Computed values

MoWTe₄ in #12
functional: rev-vdW-DF2
volume: 25 Å3/atom

NiPdIr₂Si₄ in #6, applied [100]–[010] shear of +4.5%
functional: CHGNet 0.3.0 (machine-learned potential)
strain energy: 0.515 meV per atom
shear stress σs: 0.611 GPa

bixbyite indium oxide in #206
functional: DFT (PBE)
formation enthalpy: -1.6 eV per atom
expt.: formation enthalpy = -221.3 kcal/mol, or -1.919 eV/atom (298 K)

Ge₂Si₃O₁₀ in #5
functional: rigid-ion Morse (force field)
volume: 24 Å3/atom

SnGe₅ in #4
functional: GFN1-xTB (tight binding)
volume: 22 Å3/atom

Hf2SiN4 in I-42d, +2.4% biaxial strain in the (001) plane, other dimensions held
functional: DFT (PBE)
CBM effective mass: 0.66 m0

MgZnO2 in Pm, +1% biaxial strain in the (010) plane
functional: DFT (PBE)
a: 5.750 Å
b-axis lattice constant: 3.269 Å
lattice parameter c: 10.56 Å
density: 4.071 g/cm³
nearest-neighbor distance averaged over all atoms: 1.998 Å
shortest Zn–X distance (X in the first shell): 2.006 Å

KI (potassium iodide), atomically thin sheet
functional: DFT (PBEsol)
valence band maximum below the vacuum level: 5.8 eV

ZnO in P42/mnm
functional: DFT (PBEsol)
hole effective mass mh* harmonically averaged over directions: 0.374 m0
expt.: ZnO (wurtzite, P63mc): hole mass = 0.6 m_e (298 K)

CdMgSTe in #156, (0001) biaxial strain, ε = +2%
functional: PW91
softest optical mode frequency at q = 0 (negative if unstable): 42.87 cm^-1

Zn₄Cd₃S₄Se₃ in #160
functional: Stillinger-Weber (force field)
C44: 33.51 GPa

NiPtGeSi in #6
functional: DFT (PBE)
near-Fermi-level density of states (DOS, window half-width ≈ 0.2 eV): 0.289 states/eV per atom